First-principles data

formula  space group  case  functional  remark  result
fluorite-type CoSi2  Fm-3m  dilute Cr solute  r²SCAN  it replaces Si; with a chemical potential of -0.25 eV for the replaced atom  enthalpy of solution from the pure element 0.67 eV
Nb₂Li₆O₇  P-1, No. 2  (1-20)-oriented surface, Li-terminated, with Li₄Nb₂O₇ beneath, from the bulk band edges  HSE06  -  valence band maximum below the vacuum level 3.01 eV
Nb₁₆Li₁₅O₄₈  R3, No. 146  -  r²SCAN  -  magnetization M 0.01 Bohr magnetons per atom
Sn₂In₂S₃  C2/c, No. 15  (221)-oriented surface, terminated by half a plane of In₄Sn₄S₂, with S beneath  r²SCAN+rVV10  -  average surface stress (fxx + fyy)/2 (positive in tension) -0.2 N/m